When MeSH adsorbed on α-cristobalite SiO2(101) with 2.4 OSiMe3 and 2.4 OH per nm² (intact molecule, surface coverage 0.61 nm^-2) is calculated with rev-vdW-DF2//r2SCAN+rVV10 (remark: not checked against measurements; distant slab atoms move, so it may depend on the cell's size; one of several forms of this termination), the binding energy to the surface (negative if bound) is -0.46 eV.
We ran RPBE-D3//r2SCAN+rVV10 on O3 adsorbed on Si0.5Ge0.5(100), with OH on each dimer's Si and H on its Ge, on alternate sides of the row (coverage 0.82 per nm², intact) (remark: not checked against measurements; the gap nearly closes, so it's sensitive to the cell and method; one random arrangement of the alloy; at best metastable, as a reacted form is lower in r2SCAN+rVV10; a bond of the surface opens) and found that its binding energy to the surface (negative if bound) is -0.67 eV.
We ran RPBE-D3//r2SCAN+rVV10 on HfCl4 adsorbed on F-terminated Si(111), with one F on each top Si atom (intact molecule, surface coverage 0.87 nm^-2) (remark: not checked against measurements; an idealized termination; at best metastable, as a reacted form is lower in r2SCAN+rVV10) and found that its binding energy to the surface (negative if bound) is -0.27 eV.
When CH3OH adsorbed on Si-terminated C54-TiSi2(111) is calculated with rev-vdW-DF2 (remark: this method missed its lab check), the ΔE_ads (negative for stable adsorption) is -0.48 eV and the reaction energy to form it from the gases CH4, H2O and H2 is 0.69 eV.
When c-CH2CH2CH2CH2CH2/Ni(111) is calculated with optB88-vdW//rev-vdW-DF2 (remark: the same calculation in rev-vdW-DF2 missed its lab check), the ΔE_ads (negative for stable adsorption) is -0.63 eV and the ΔE_form (ref. CH4(g) and H2(g)) is 2.85 eV.
When HCOOH on an initially clean, non-crystalline InGaZnO4 surface (intact molecule, surface coverage 0.86 nm^-2) is calculated with r2SCAN+rVV10 (remark: not checked against measurements; one small patch, and a learned potential made the glass; at best metastable, as a reacted form is lower in r2SCAN+rVV10), the binding energy to the surface (negative if bound) is -1.50 eV.
We ran RPA@PBEsol//r2SCAN+rVV10 on HF adsorbed on fluorinated monoclinic HfO2(-111), with 18.3 F per nm² (coverage 0.76 per nm², intact) (remark: not checked against measurements; the surface is metastable, as it has a lower form; a bond of the surface opens) and found that its binding energy to the surface (negative if bound) is -0.64 eV.
We ran RPA@PBEsol//r2SCAN+rVV10 on NH3 on the bare iridium (111) surface (intact molecule, surface coverage 0.98 nm^-2) (remark: this method missed its lab check) and found that its binding energy to the surface (negative if bound) is -1.17 eV.
We ran RPBE//rev-vdW-DF2 on SiH4 on the (110) surface of molybdenum precovered with 2.7 N(CH3)2 species per nm² (simulation cell of 1.12 nm² in the surface plane) (remark: the same calculation in rev-vdW-DF2 missed its lab check on clean surfaces; the layer rearranges into a higher form than its reference, and a lower one may exist; an adsorbed state may be short-lived; it may split as it lands) and found that its ΔE_ads (negative for stable adsorption) is -1.55 eV and its ΔE_ads relative to the clean surface (positive = weaker adsorption) is 0.28 eV.
We ran rev-vdW-DF2//r2SCAN+rVV10 on Cr(acac)3 on α-Al2O3(0001) bearing 15.3 nm⁻² bridging OH (intact molecule, surface coverage 0.73 nm^-2) (remark: not checked against measurements) and found that its binding energy to the surface (negative if bound) is -0.82 eV.
We ran r2SCAN+rVV10 on GaCl3 on wurtzite-type ZnO(10-10) bearing 3.0 singly coordinated OH, 3.0 bridging OH and 3.0 molecular H2O per nm² (intact molecule, surface coverage 0.75 nm^-2) (remark: not checked against measurements; counts from the monomer, though the vapour can be largely dimers; a bond of the surface opens) and found that its binding energy to the surface (negative if bound) is -2.13 eV.
We ran RPBE-D3//r2SCAN+rVV10 on butanal adsorbed on diamond(100)-(2×1), with one H on each dimer atom (intact molecule, surface coverage 0.99 nm^-2) (remark: not checked against measurements) and found that its binding energy to the surface (negative if bound) is -0.39 eV.
When EtCpH on Rh(211) (EtCpH: 1-ethylcyclopentadiene) is calculated with rev-vdW-DF2 (remark: this method missed its lab check), the ΔE_ads (negative for stable adsorption) is -2.96 eV and the ΔE_form (ref. CH4(g) and H2(g)) is 4.15 eV.
We ran r2SCAN+rVV10 on atomic O adsorbed on θ-TaN(0001), with a full layer of NH in the places of the next N (surface coverage 1.12 /nm²) (remark: not checked against measurements; the program warned about an electronic state; an idealized termination; a bond of the surface opens) and found that its binding energy to the surface (negative if bound) is -5.41 eV and its ΔE_ads relative to ½ O2(g) is -2.58 eV.
When BCl3 on the bare copper (111) surface (intact molecule, surface coverage 1.14 nm^-2) is calculated with RPA@PBEsol//r2SCAN+rVV10 (remark: not checked against measurements), the binding energy to the surface (negative if bound) is -0.17 eV.
When Al(C2H5)F2 adsorbed on the Al/Ni-terminated NiAl(110) surface is calculated with r2SCAN+rVV10//rev-vdW-DF2 (remark: the same calculation in rev-vdW-DF2 missed its lab check), the ΔE_ads (negative for stable adsorption) is -2.13 eV and the formation energy ΔEf with respect to solid aluminum and gaseous CH4, HF and H2 is -3.25 eV.